Calculated properties

## In5AsSb4 in Imm2
DFT-HSE06 results
calculated minimum direct energy gap: 0.172 eV

## SnPbHgO2Cl2 in Cm
MACE-MPA-0 (machine-learned potential) results
enthalpy of formation: -1.10 eV/atom

## Ir2Ni in Pnma, (001) surface plane, 3.9 Å thick layer
PET-OMat-S (machine-learned potential) results
surface energy per unit area: 2.35 J/m²

## Ti6WO12 in R-3, (11-20) surface plane, 9.0 Å thick layer
DFT-HSE06 results
largest on-site spin moment: 0.730 Bohr magnetons